DFT results

r2SCANh predicts that orthorhombic Na2HfS3 (space group No. 70) has a formation energy of -1.75 eV/atom.

DFT (r2SCAN) gives Ba2Mn2Ni8Be5SiAs4 (space group I4/mmm) a formation energy of -0.60 eV/atom.

r2SCAN+U predicts that flinkite (Mn3(AsO4)(OH)4) has a formation energy of -1.62 eV/atom.

DFT (r2SCAN) predicts that monoclinic Ca2Pd2O5 (space group No. 11) has a formation energy of -1.75 eV/atom.

DFT (r2SCAN) gives triclinic Ba3GaTiN4 (space group No. 2) a formation energy of -1.04 eV/atom.

DFT (r2SCAN) gives orthorhombic Sr3Mo2Al3 (space group No. 63) a formation energy of -0.17 eV/atom.

DFT (r2SCAN) gives monoclinic Sr2Ge3O8 (space group No. 12) a formation energy of -2.31 eV/atom.

DFT (r2SCAN) predicts that monoclinic SrFeAsO (space group No. 6) has a formation energy of -1.54 eV/atom.